Calculated properties

formula; space group; case; functional; theoretical band gap [eV]; lab value
Ba2YZrO6; C2/m; -; PBEsol; 0.00; -
orthorhombic Zn5Se4Te; Imm2; -; r2SCAN; 1.46; -
tetragonal CaMgIn; P4/nmm; under 4 GPa; HSE06; 0.00; -
orthorhombic ZnHg3S4; Amm2; at the lattice parameters of ZnHg3Se4; BEEF-vdW; 0.00; -
HfO2; P42/nmc; +2% uniaxial strain along [110], other dimensions held; r2SCAN; 5.09; HfO2 (phase not stated): band gap 6.0 eV (gate oxide)
orthorhombic In5Sb3Te3; Pmm2; -; sX-LDA; 0.24; -
monoclinic Cd4Hg2S3Te3; Cm; -; HSE06; 0.63; -
α-gallium sesquioxide; -; -; WC; 2.69; band gap 5.1 eV (α, corundum)
hexagonal WMo3Se8; P-6m2; uniaxial ε_[11-20] = +1.5%, ε⊥ = 0; vdW-DF-cx; 0.84; -
Ag3AsS4; I-42m; -; LDA; 0.25; -
rhombohedral Ag3CuS2; R-3m; -; HSE06; 2.57; Ag3CuS2 (jalpaite, I41/amd): band gap 1.05 eV (298 K, direct)
rhombohedral Mg3S2Se; R3m; -; MVS; 4.06; -
two-layer pseudowollastonite (monocalcium silicate); -; uniaxial [001] strain of -1.2%; PBEsol; 4.74; -
Li3GaI4; I4/mmm; -; LDA; 1.24; -
monoclinic In2AlGaP2Sb2; Cm; (010) in-plane biaxial strain of -1.6%; mTASK; 1.50; -
rhombohedral Sn5Se4Te; R-3m; -; PBEsol; 0.00; SnSe0.8Te0.2 (alloy, Pnma): optical gap 0.6 eV (298 K, Te content approximately 20%, near solubility limit)